DFT results

Within r²SCAN+rVV10//rev-vdW-DF2, the splitting of adsorbed Ir(acac)(CO)2 into Ir(CH3C(O)CC(CH3)O)(CO)2* and H* on Ir(111) with a preadsorbed NH density of 5.6 per nm² (1.61 nm² cell, acac: acetylacetonate) (remark: the same calculation in rev-vdW-DF2 missed its lab check on clean surfaces' barriers; the layer has a lower arrangement that the search missed; the barrier may be far too high, as the path may not begin at the reactant's lowest pose; the layer rearranges into a higher form than its reference, and a lower one may exist; the search may have missed a lower arrangement of the layer) is found to have an activation barrier from the adsorbed reactant of 1.20 eV and an energy of the transition state relative to the gas-phase reactant of -1.77 eV.
Within rev-vdW-DF2, the reaction Mo(Cp)* → Mo* + (Cp)* on Mo/Si-terminated tetragonal MoSi2(110) (remark: this method missed its lab check; DFT didn't follow the whole path) is found to have an activation barrier from the adsorbed reactant of 2.09 eV.
the reaction CH3OH* → CH2OH* + H* on Ru(0001) precovered with 0.6 cymene per nm² (1.59 nm² cell, cymene: p-cymene) was studied in optB88-vdW//rev-vdW-DF2 (remark: the same calculation in rev-vdW-DF2 missed its lab check on clean surfaces' barriers), where its activation barrier from the adsorbed reactant equals 0.79 eV and its reverse activation barrier from the separately adsorbed products equals 0.87 eV.
the reaction Ti(CH3)2Cp2* → Ti(cyclo[CCHCHCHCH])(CH3)2(Cp)* + H* on Si-terminated C54-TiSi2(111) precovered with 13.2 H per nm² (periodic surface cell of 1.82 square nanometres) was studied in RPBE//rev-vdW-DF2 (remark: the surface itself rearranges; the layer rearranges into a lower form than its reference; the layer has a lower arrangement that the search missed; counts from the reactant's rearranged layer; the top may be too high, as its layer is in a higher form than the reactant's; the search may have missed a lower arrangement of the layer; may include a further rebuilding of the surface; the reactant is unbound in this method, so this means little), where its activation barrier from the adsorbed reactant equals 2.10 eV.
the reaction Rh(acac)(CO)2* → Rh(acac)(CO)* + CO* on Rh(211) precovered with 5.6 Al per nm² (1.78 nm² cell, acac: acetylacetonate) was studied in optB88-vdW//rev-vdW-DF2 (remark: the same calculation in rev-vdW-DF2 missed its lab check on clean surfaces' barriers; it may split as it lands), where its activation barrier from the adsorbed reactant equals 0.25 eV.
Within r²SCAN+rVV10//rev-vdW-DF2, CO2* dissociating to CO* + O* on Al/Cu-terminated θ-CuAl2(101) (remark: the same calculation in rev-vdW-DF2 missed its lab check; the surface itself rearranges) is found to have an activation barrier from the adsorbed reactant of 0.73 eV and an energy of the transition state relative to the gas-phase reactant of -0.11 eV.
MoOCl4* → MoOCl3* + Cl* on Mo(110) precovered with 14.3 Al/nm² (periodic surface cell of 1.12 square nanometres) was studied in RPBE//rev-vdW-DF2 (remark: it may split as it lands), where its activation barrier from the adsorbed reactant equals 0.25 eV.
Within rev-vdW-DF2, the reaction CH3CH* → CH3* + CH* on Al-terminated NiAl(100) (remark: this method missed its lab check) is found to have an activation barrier from the adsorbed reactant of 1.96 eV.
Within RPBE//rev-vdW-DF2, the reaction Ta(N(CH3)2)2* → Ta(N(CH3)2)* + N(CH3)2* on Al-terminated Al3Ta(110) precovered with 17.2 Al per nm² (periodic surface cell of 1.4 square nanometres) (remark: a lower path, on which other bonds change too, may exist) is found to have an activation barrier from the adsorbed reactant of 0.74 eV.
the surface reaction CH2CCH* → CH2CC* + H* over η2-CuAl(001) (Al/Cu termination, b < c < a setting) was studied in rev-vdW-DF2 (remark: this method missed its lab check), where its activation barrier from the adsorbed reactant equals 1.27 eV.
Within optB88-vdW//rev-vdW-DF2, the reaction SiF2* → SiF* + F* on Co/Si-terminated CoSi2(110) (remark: the same calculation in rev-vdW-DF2 missed its lab check) is found to have an activation barrier from the adsorbed reactant of 0.74 eV and an energy of the transition state relative to the gas-phase reactant of -1.15 eV.
SiCl3CH3_ad → CH3_ad + SiCl3_ad on NiSi(010) (Ni/Si-term., b < a < c) was studied in rev-vdW-DF2 (remark: this method missed its lab check; a lower path, on which other bonds change too, may exist; only an estimate, as no saddle converged), where its activation barrier from the adsorbed reactant equals 1.62 eV and its energy of the transition state relative to the gas-phase reactant equals 1.19 eV.
the reaction SiH3CH3* → CH3* + SiH3* on Si-terminated tetragonal WSi2(112) precovered with 18.5 W per nm² (1.24 nm² cell) was studied in r²SCAN+rVV10//rev-vdW-DF2 (remark: the same calculation in rev-vdW-DF2 missed its lab check on clean surfaces' barriers; an adsorbed state may be short-lived; it may split as it lands; the layer is metastable; only an estimate, as no saddle converged; further bonds break past the saddle; the top lies below the separated reactants or products), where its activation barrier from the adsorbed reactant equals -0.02 eV.
RuO(OH)* dissociation into RuO* and OH* on the Al/Ru-terminated RuAl(110) surface was studied in optB88-vdW//rev-vdW-DF2 (remark: the same calculation in rev-vdW-DF2 missed its lab check), where its activation barrier from the adsorbed reactant equals 0.63 eV.